First-principles data

MACE-MPA-0 (machine-learned potential) gives orthorhombic Zn₂Nb₈C₄AsP (Imm2) a GH of 90.10 GPa, an E_Hill of 231.0 GPa, a highest Gamma-point phonon wavenumber of the calculated cell of 562.3 cm⁻¹, an enthalpy of mixing ΔH_mix from the P-6m2 end members Nb₄ZnC₂P and Nb₄ZnC₂As of 5.768 meV atom⁻¹, a Hill-averaged Poisson ratio of 0.282 and an isotropic aggregate VP of 6.358 km/s.
HSE06 gives a neutral Ga vacancy (site 1 of 2) in rhombohedral AlGa₂CrO₆ (R3) (40-atom supercell) a calculated energy of the lowest unoccupied state relative to the highest occupied state of 2.157 eV, a total spin magnetic moment of the cell of 9 Bohr magnetons and a largest single-site spin moment (m_max) of 2.874 Bohr magnetons.
r²SCAN gives a neutral Al vacancy (site 3 of 3) in tetragonal Al₄Ag₃MgSr₂ (P-4m2) (30-atom supercell) a mean density of states in a window of roughly ±0.4 eV centred on EF of 0.483 states/eV per atom.
MACE-MPA-0+D3(BJ) (machine-learned potential) gives a neutral Rb interstitial in RbCaVCl6 (P312) (27-atom cell, from the pure elements) a ΔEf of -2.4 eV.
LDA gives trigonal Sb₄Te₃SeBr₄ (P3m1) a calculated energy band gap of 0.6 eV.
r²SCAN gives Sr4CaZn (P4/mmm) a mean density of states in a window of roughly ±0.4 eV centred on EF of 1.058 states/eV per atom, a GH of 8.64 GPa, an E_Hill of 21.90 GPa, an elastic tensor component C11 of 29.97 GPa, an elastic tensor component C12 of 5.61 GPa and an elastic tensor component C13 of 11.59 GPa.
v2-sregTM predicts that the (100) surface of tetragonal AlZn₂Cu (I4/mmm) (film thickness 5.6 Å) has a work function of 4.5 eV.
DD-PBE0 predicts that Te replacing P (4-fold site) in monoclinic LiP (P2₁/c) (1/32 substitution) has a calculated widest band gap in the vicinity of the Fermi level of 0.701 eV, a calculated energy of the lowest unoccupied state relative to the highest occupied state of 0.701 eV, a total spin magnetic moment of the cell of 1 Bohr magnetons and a largest single-site spin moment (m_max) of 0.225 Bohr magnetons.
GGA-PBEsol predicts that TiNbGaC (P63mc) has an incompressibility of 175 GPa.
MACE-MPA-0 (machine-learned potential) gives orthorhombic NbMo₂WC₄ (Imm2) a ΘD (elastic) of 589.3 K.
GGA-PBEsol predicts that Zr substituting for Sc (next to 5 Cl and 1 Co) in Sc7CoCl12 (R-3) (1 in 14) has a total spin magnetic moment of the cell of 1 Bohr magnetons and a largest single-site spin moment (m_max) of 0.355 Bohr magnetons.
OFR2 predicts that orthorhombic Zr₅Si₂As (Fmmm) has a mean density of states in a window of roughly ±0.4 eV centred on EF of 0.830 states/eV per atom.